amorphous TeO2 network, reaction Te-O + H2O → Te-OH + H-O of one molecule with one Te-O bond, scission of a representative 2.02 Å bond, with 4 O around the attacked tellurium and 2 Te subtending 119° at the leaving oxygen; r²SCAN on r²SCAN+rVV10 geometries (remark: barely checked against measurements; a learned potential made the glass; probably about 0.2 eV too low, to judge by coupled cluster on molecules; the attacked bond doesn't fully break); relative TS energy ΔE_TS (w.r.t. the gas-phase reactant and guest-free glass): 1.10 eV; activation barrier ΔE‡ referenced to the molecule's most stable precursor state at the bond: 0.84 eV
Ni2Al3 (P-3m1), K migration by the vacancy mechanism, on Ni's site, paired with a vacancy of Ni; r²SCAN (remark: this method missed its lab check; an upper bound); diffusion activation energy at constant vacancy concentration: 0.65 eV
CuCl (110), reaction Cu* + Cl* + PMe3(g) → Cu vacancy + CuCl(PMe3)(g) at a top Cu atom (originally bonded to 3 Cl), surface unit cell of 1.60 nm²; HSE06-D3(BJ)//r²SCAN+rVV10 (remark: not checked against measurements; the whole slab distorted, so it may not be the real surface); overall reaction energy per removed atom: 0.59 eV
dried a-SiO2 slab with a free OH coverage of 1.4 nm⁻² and strained Si exposed at the surface, Cl atom (in Cl5Ta; bonded to Ta, and to Si of the surface) of reacted TaCl5 (inserted into a surface Si-O bond), 0.69 nm⁻² coverage; HSE06 ΔSCF on r²SCAN+rVV10 geometries (remark: not checked against measurements; one small patch, and a learned potential made the glass; the surface is metastable, as it has a lower form; other products may be lower); Cl 2p3/2 core-electron binding-energy shift relative to molecular TaCl5 in the gas phase, Cl bound to Ta, mean over 5 atoms: 0.17 eV
hydroxylated α-Al2O3(0001), with 15.3 bridging OH per nm², reaction O-H* + Co(iPr-amd)2 → O-Co(iPr-amd)* + HiPr-amd (first ligand exchange; iPr-amd = N,N'-diisopropylacetamidinato), 1.37 nm² cell; rev-vdW-DF2//r²SCAN+rVV10 (remark: r2SCAN+rVV10 missed its lab check on barriers; crowded by its periodic images); barrier height referenced to the adsorbed state: 0.62 eV; apparent barrier referenced to separated reactants: -0.33 eV; reverse reaction barrier relative to the adsorbed product state: 0.33 eV
splitting of Hf(NH3)Br2* into HfBr2* + NH3* on the mixed hafnium/nitrogen-terminated HfN(100) surface; optB88-vdW//rev-vdW-DF2 (remark: this method puts whole depositions too far uphill); reaction energy for separately adsorbed reactants and products: -0.09 eV
amorphous Ga-Zn oxide (Ga:Zn = 5:1), Ga atom (bonded to 4 O; 2.92 Å from the defect) at an O vacancy holding two H (charge 0; as two H on metals; the missing O was bonded to 3 Ga; nearest metals Ga at 1.7 Å, Ga at 1.9 Å, Ga at 2.0 Å, Ga at 3.2 Å and Zn at 3.2 Å); HSE06 on r²SCAN geometries (remark: such values missed their lab check; a learned potential made the glass; includes a lasting rearrangement of the glass); C_Q(⁷¹Ga): 27.4 MHz
the reaction Ni(PF3)4(g) + SiH2I2(g) → NiSi(s) + 4 PF3(g) + 2 HI(g); r²SCAN+rVV10//rev-vdW-DF2 (remark: this method missed its lab check, putting depositions too far uphill); ΔG_rxn (200 °C, each gas at 1 bar): -0.27 eV
magnesium and tantalum co-doped o-HfO2 (Pbcn), dopant contents 3.12% Mg and 6.25% Ta of cation sites, no applied stress, one SQS realization with cell contents Hf29Ta2MgO64; r²SCAN (remark: not checked against measurements); energy relative to the polar o-phase (Pca2_1): 7.2 meV per formula unit
ZnInGaO4 (R3m), W on In's site, ordered model, charge +3; PBEsol (partly with r²SCAN force constants) + T-matrix (remark: not checked against measurements; the defect's scattering is probably a little low; a charged defect's resonance can depend on the cell's size; the change in the bonds probably reaches beyond the atoms calculated; the real, disordered material conducts heat much less well); first (lowest) phonon-scattering resonance frequency, from phase shifts, whether sharp or broad: 1.5 THz
perovskite BaTiO3 with 1 K for Ba and 1 Ta for Ti in 8 formula units, one quasi-random cell, stress-free, space group Cm, pseudocubic axes a ≤ b ≤ c, single domain at 0 K and fixed strain; r²SCAN+rVV10 with PBEsol's Born charges and ε∞ (remark: this method missed its lab check; the cell is polar, so this may be a frozen ferroelectric's response); static relative permittivity ε_r (lowest principal value): 36.4; intermediate principal component of the diagonalized static dielectric tensor: 57.7; largest eigenvalue of the static dielectric tensor: 60.9
fluorine incorporated in place of oxygen in an amorphous Ga-Zn-O network (Ga-to-Zn ratio of 2 to 1), O position with first-shell Ga at 1.84, 1.88 Å and Zn at 1.96 Å in the undefected host, E_F at the CB minimum, (1/2)F2 and (1/2)O2 as energy references; HSE06 (remark: a learned potential made the glass; not checked against measurements; one site in one model; includes a lasting rearrangement of the glass); E_f (q = +1): -0.45 eV
anatase TiO2(001) bearing 4.7 terminal OH per nm², band of the Ti-O stretch of OH bonded to Ti (the lower in wavenumber of 2 such; 3 modes per cell), 1.3 nm² supercell; rev-vdW-DF2 (remark: the real surface's full reconstruction is left out); d_avg of the bonds involved in the stretching mode: 1.853 angstrom
zinc telluride (No. 216), Pb_Zn; DD-RSH-CAM; E_ZPL (electron capture, initial charge +1): 1.95 eV; Franck–Condon shift for electron capture at charge +1: 0.28 eV; mean energy of the phonons coupled to electron capture by a center of charge +1: 15 meV; classical barrier height E_b for radiationless electron capture at defect charge +1: 2.54 eV; free-to-bound emission peak (radiative electron capture, initial q = +1): 1.68 eV; emission FWHM at 300 K for electron capture in charge state +1: 0.29 eV
interstitial H in amorphous In2O3 (in cells of 150 atoms), charge -1, hydroxyl O bonded to In at 2.20, 2.25 and 2.30 Å, next O at 1.72 Å from H; r²SCAN (remark: a learned potential made the glass; this method's wavenumbers just missed their lab check); ω(O-H), harmonic stretch: 3376 1/cm; oxygen–hydrogen bond length: 0.981 angstrom; H Bader charge: 0.60 e
CoSi (P213), free-standing 1.1 nm thick (100) film, 20 atomic layers, both faces Co/Si-terminated and cut 0.87 Å above the next Co/Si layer, with 5.2 Cl atoms/nm² adsorbed in an ordered layer on the top face; PBEsol on rescaled r²SCAN geometries (remark: functionals differ widely on its moments); max. site magnetic moment: 0.00 μ_B